Calculated properties

Formula  Case  Theory  Remark  Result
amorphous SiO2 with 4.1 OH per nm²  reaction O-H* + WF6 → O-WF5* + HF at a full inhibitor layer of bis(dimethylamino)dimethylsilane (bound by SiMe2(NMe2)2 + H* → SiC4H12N* + C2H7N; 2.1 per nm²), less one molecule per cell,, 1.45 nm² cell  rev-vdW-DF2//r²SCAN+rVV10  not checked against measurements; one patch of a glass that a learned potential made; the reference layer relaxed to a lower form; the slab has a lower form  transition-state level, with the zero of energy at the separated reactants 0.79 eV; activation barrier from the adsorbed state 1.11 eV; ETS(inhibited) − ETS(uninhibited), each at its best site 0.59 eV; reaction energy from the separated reactants to the adsorbed products 0.52 eV; ΔEr for non-interacting reactants going to non-interacting products 0.54 eV
Mo((CH3)3CN)2(N(CH3)2)2/O3 thermal ALD process for Mo on Mo(321)  doses: 10 Pa for 2 s then 100 Pa for 10 s, with 5 s purges  a mean-field microkinetic model on optB88-vdW//rev-vdW-DF2 (worse than guessing on published processes)  this model missed its lab check; every site acts as a step edge in the model; the model has no sink for the precursor's carbon, so any that stays limits growth; saturation is unsure, as dense layers rebuild the surface  lower limit of the ALD temperature window (scanned from 50 to 400 °C) 375 °C